Computed values

With HSE06, we obtain for Cu_{i}–C_{O} in sapphire (Al2O3) (charge 0, spin 1/2, about C1 symmetry, nucleus: O with 4 Al at 1.88 to 2.14 Å and 1 Cu at 2.10 Å, 2.1 Å from the atom with the most spin) an isotropic ¹⁷O hyperfine coupling a of -16.0 MHz, an axial ¹⁷O hyperfine coupling b (A∥ = a + 2b) of -5.55 MHz, a quadrupole coupling eQVzz/h of ¹⁷O of 2.60 MHz, a field-gradient asymmetry η of 0.42, a net spin on the atom (in its Voronoi cell) of 0.028 electrons and a net s spin on the atom (in its PAW sphere) of 0.002 electrons.

Calculations on a Sc_{Zr} center in monoclinic ZrO2 (space group P2_1/c) (charge 0, spin 1/2, about C1 symmetry, nucleus: O with 3 Zr at 2.04 to 2.18 Å, 2.82 Å from the atom with the most spin) with r2SCAN on HSE06 geometries (remark: a lower, rearranged state exists; in a test radical the isotropic part was over 25% off the all-electron value) yield an isotropic ¹⁷O hyperfine coupling a of -9.54 MHz and an axial ¹⁷O hyperfine coupling b (A∥ = a + 2b) of -9.66 MHz.

Calculations on an Ir_{Ga} center in monoclinic Ga2O3 (charge +1, spin 1/2, on the Ga site with 6 O at a mean 2.00 Å, about Cs symmetry, nucleus: O with 2 Ga at 1.86 to 1.98 Å and 1 Ir at 1.99 Å, 1.99 Å from the atom with the most spin, mean of 2 alike) with DD-PBE0 on HSE06 geometries yield an isotropic ¹⁷O hyperfine coupling a of -5.70 MHz, an axial ¹⁷O hyperfine coupling b (A∥ = a + 2b) of -7.16 MHz, a quadrupole coupling eQVzz/h of ¹⁷O of 6.12 MHz and a net spin on the atom (in its Voronoi cell) of 0.037 electrons.

With PBEsol on HSE06 geometries, we obtain for C_{N}–C_{N} in sinoite (Si2N2O) (charge -1, spin 1/2, about C1 symmetry, nucleus: O with 2 Si at 1.61 to 1.63 Å, 2.79 Å from the atom with the most spin) an isotropic ¹⁷O hyperfine coupling a of -11.5 MHz, an axial ¹⁷O hyperfine coupling b (A∥ = a + 2b) of -1.99 MHz, a quadrupole coupling eQVzz/h of ¹⁷O of -4.88 MHz and a net spin on the atom (in its Voronoi cell) of 0.013 electrons.

With HSE06, we obtain for Ta_{Hf}–Mg_{Hf} in ordered Hf0.5Zr0.5O2 (space group Pc) (polar orthorhombic phase, Hf and Zr in alternate (001) planes, charge 0, spin 1/2, about C1 symmetry, nucleus: O with 2 Hf at 2.02 to 2.21 Å and 1 Zr at 2.17 Å, 2.62 Å from the atom with the most spin) an isotropic ¹⁷O hyperfine coupling a of -11.9 MHz, an axial ¹⁷O hyperfine coupling b (A∥ = a + 2b) of -10.9 MHz, a quadrupole coupling eQVzz/h of ¹⁷O of 1.90 MHz, a field-gradient asymmetry η of 0.59, a net spin on the atom (in its Voronoi cell) of 0.061 electrons and a net s spin on the atom (in its PAW sphere) of 0.002 electrons.

Calculations on a Zr_{Hf} center in ferroelectric orthorhombic HfO2 (charge -1, spin 1/2, about C1 symmetry, nucleus: O with 3 Hf at 2.12 to 2.24 Å and 1 Zr at 2.22 Å, 2.22 Å from the atom with the most spin) with r2SCAN on HSE06 geometries (remark: the electron may be partly the host's own; in a test radical the isotropic part was over 25% off the all-electron value) yield an isotropic ¹⁷O hyperfine coupling a of -9.96 MHz and an axial ¹⁷O hyperfine coupling b (A∥ = a + 2b) of -5.44 MHz.

With PBEsol on HSE06 geometries, we obtain for a Ru_{Ti} center in rutile (TiO2) (charge +1, spin 3/2, about D2h symmetry, nucleus: O with 3 Ti at 1.95 to 1.97 Å, 3.55 Å from the atom with the most spin, mean of 4 alike) an isotropic ¹⁷O hyperfine coupling a of -0.45 MHz, an axial ¹⁷O hyperfine coupling b (A∥ = a + 2b) of 0.30 MHz, a quadrupole coupling eQVzz/h of ¹⁷O of 1.05 MHz and a net spin on the atom (in its Voronoi cell) of 0.009 electrons.

Calculations on S_{O}–Hf_{Si} in quartz (SiO2) (space group P3_221) (charge +3, spin 1/2, about C1 symmetry, nucleus: O with 1 S at 1.58 Å and 1 Si at 1.74 Å, 1.58 Å from the atom with the most spin) with DD-PBE0 on HSE06 geometries yield an isotropic ¹⁷O hyperfine coupling a of -27.3 MHz, an axial ¹⁷O hyperfine coupling b (A∥ = a + 2b) of -29.8 MHz, a quadrupole coupling eQVzz/h of ¹⁷O of -9.99 MHz and a net spin on the atom (in its Voronoi cell) of 0.160 electrons.

With PBEsol on HSE06 geometries, we obtain for Ga_{Ge}–Ga_{Ge} in rutile GeO2 (charge 0, spin 1, about Cs symmetry, nucleus: O with 1 Ge at 1.93 Å and 2 Ga at 2.04 to 2.06 Å, with the most spin) (remark: not a gapped ground state in this method) an isotropic ¹⁷O hyperfine coupling a of -9.69 MHz, an axial ¹⁷O hyperfine coupling b (A∥ = a + 2b) of -36.9 MHz, a quadrupole coupling eQVzz/h of ¹⁷O of -3.95 MHz and a net spin on the atom (in its Voronoi cell) of 0.498 electrons.

Calculations on Sn on Y's site in cubic Y2O3 (space group Ia-3) (charge -2, spin 1/2, on the Y site with 6 O at a mean 2.28 Å, about C3 symmetry, nucleus: O with 4 Y at 2.26 to 2.32 Å, 4.64 Å from the atom with the most spin, mean of 3 alike) with HSE06 (remark: this charge is never the stable one) yield an isotropic ¹⁷O hyperfine coupling a of -0.87 MHz, an axial ¹⁷O hyperfine coupling b (A∥ = a + 2b) of -0.20 MHz, a quadrupole coupling eQVzz/h of ¹⁷O of -0.81 MHz, a field-gradient asymmetry η of 0.36, a net spin on the atom (in its Voronoi cell) of 0.002 electrons and a net p spin on the atom (in its PAW sphere) of 0.001 electrons.

With PBEsol on HSE06 geometries, we obtain for Ti_{Hf}–Si_{Hf} in zircon-type HfSiO4 (charge -1, spin 1/2, about Cs symmetry, nucleus: O with 2 Si at 1.64 to 1.69 Å, 2.84 Å from the atom with the most spin) an isotropic ¹⁷O hyperfine coupling a of -13.3 MHz, an axial ¹⁷O hyperfine coupling b (A∥ = a + 2b) of -2.77 MHz, a quadrupole coupling eQVzz/h of ¹⁷O of -7.11 MHz and a net spin on the atom (in its Voronoi cell) of 0.025 electrons.